First-principles data

The (100) surface of Cd5Se4Te in I-4 (14.6 Å film) was studied in r2SCAN meta-GGA, where its electron affinity equals 4.68 eV.
Within DFT (PBEsol), the (010) surface of Ba4TeI4 in C2/m (4.9 Å film) is found to have a density of states within about 0.2 eV of the Fermi level of 0.517 states/eV per atom.
A neutral Ta vacancy in Ti5Ta2Pd in Fmm2 (32-atom cell, from the pure elements) was studied in HSE06 hybrid DFT (remark: doubtful: it includes the strain energy of another functional's geometry), where its defect formation energy equals 1.69 eV.
V_Se[0] (site 2 of 4) in MgPbSn4Se6 in P2/m, No. 10 (24 atoms per supercell, pure elements as reference) was studied in rSCAN (remark: doubtful: it includes the strain energy of another functional's geometry), where its defect formation energy equals 2.24 eV.
Mg2ZrRh in P4mm, No. 99 was studied in HSE06 hybrid DFT, where its computed band gap equals 0.00 eV.
Within HSE06 hybrid DFT, TiS in P-6m2, No. 187 is found to have a density of states within about 0.4 eV of the Fermi level of 0.133 states/eV per atom.
The (001) facet of Ca2RuSi2 in C2/m, No. 12 (slab thickness = 8.8 Å) was studied in optPBE-vdW, where its computed band gap equals 0.00 eV.
Within r2SCAN meta-GGA, Se_Te in MoCu3Te4 in P-43m, No. 215 (substituted fraction x = 1/16) is found to have a density of states within about 0.4 eV of the Fermi level of 0.699 states/eV per atom.
Within PET-OMAD-S (machine-learned potential), MgCd7Si4 in P-43m is found to have a transverse speed of sound in a polycrystal of 1.736 km/s and an elastic Debye temperature of 210.0 K.
Within r2SCAN+SOC, Cd_Ag in Sr6AgCu in P-31c, No. 163 (substituted fraction x = 1/4) (remark: doubtful: it includes the strain energy of another functional's geometry) is found to have a substitution energy of 0.16 eV.
Within r2SCAN meta-GGA, Cs8Ag3AuBi4 in C2/m is found to have a mean electron mass of 0.22 electron masses.
Within DFT (PBEsol), CsNa2AgO2 in Fmmm, No. 69 (remark: doubtful: it relaxed to a cell whose proportions differ from the given one's by over 8%) is found to have an onset of strong absorption (10 per μm) of 2.920 eV, a reflectance at 589 nm of 16.37 %, a refractive index at 589 nm of 2.359, an extinction coefficient at 589 nm of 0.001, a refractive index at 193 nm of 0.942 and an extinction coefficient at 193 nm of 1.006.
Within DFT (PBEsol), MgRhPdZn in F-43m, No. 216 is found to have an elastic constant C44 of 90.39 GPa, a Poisson's ratio (Hill average) of 0.301, a longitudinal speed of sound in a polycrystal of 5.218 km/s, a transverse speed of sound in a polycrystal of 2.783 km/s and an elastic Debye temperature of 383.8 K.
Within PET-OMat-S (machine-learned potential), the (001) facet of lacunar spinel V4GeSe8 (slab thickness = 5.0 Å) is found to have a surface energy of 0.19 J/m².
Sc6ZnSb2 in P-62m, No. 189 was studied in SG4, where its density of states within about 0.4 eV of the Fermi level equals 1.284 states/eV per atom.
The (100) facet of YbCu2Si2 in I4/mmm, No. 139 (slab thickness = 3.9 Å) was studied in r2SCAN+SOC (remark: doubtful: it includes the strain energy of another functional's geometry), where its surface energy equals 1.57 J/m².
NaLiCaMgBr6 in R3, No. 146 was studied in PET-MAD-S 1.6 (machine-learned potential), where its volume equals 27.6 Å³ per atom.
The (100) facet of CoNi2Zn in I4/mmm, No. 139 (slab thickness = 7.1 Å) was studied in SOGGA, where its net moment equals 0.64 μB per atom.
The (11-20) facet of Y2PTe in P6_3/mmc, No. 194 (slab thickness = 10.1 Å) was studied in r2SCAN+SOC, where its density of states within about 0.2 eV of the Fermi level equals 0.305 states/eV per atom.
The (001) facet of TaNi in P4/nmm, No. 129 (slab thickness = 11.5 Å) was studied in HISS+SOC, where its work function equals 4.70 eV.
V_Pt[0] (3-fold site) in Pt2S3 in R-3m, No. 166 (supercell of 40 atoms) was studied in rVV10, where its density of states within about 0.4 eV of the Fermi level equals 0.286 states/eV per atom.
A (110) film of MgMnRhPt (about 9 Å thick, with Zn for the outermost Mg) was studied in HSE06 hybrid DFT, where its computed band gap equals 0.00 eV.
Within DFT (PBEsol), Sr substituting for Cs in CsCaHF2 in P4/mmm (1 in 8) is found to have a substitution energy of 1.76 eV.
Sc2AlSi2 in Immm, No. 71 was studied in optB88-vdW, where its density of states within about 0.4 eV of the Fermi level equals 0.473 states/eV per atom.